Simulation summary

Ru5Cu2Ni (R-3m); r2SCAN meta-GGA; average DOS within approximately ±0.2 eV of the Fermi level 0.966 states/eV per atom; electron spin polarization in an energy window around EF 3.68 %; largest on-site spin moment 1.274 Bohr magnetons
trigonal Ta2SiSeTe (P3m1); DFT (PBEsol); average DOS within approximately ±0.2 eV of the Fermi level 0.265 states/eV per atom
tetragonal MgMnSi (P4/nmm), +2.4% strain applied along the [001] axis; DFT-LDA; average DOS within approximately ±0.2 eV of the Fermi level 0.481 states/eV per atom; electron spin polarization in an energy window around EF -14.99 %; largest on-site spin moment 2.123 Bohr magnetons
orthorhombic FeRhNi6 (Fmmm); r2SCAN meta-GGA; average DOS within approximately ±0.2 eV of the Fermi level 0.969 states/eV per atom; electron spin polarization in an energy window around EF -70.51 %; largest on-site spin moment 3.132 Bohr magnetons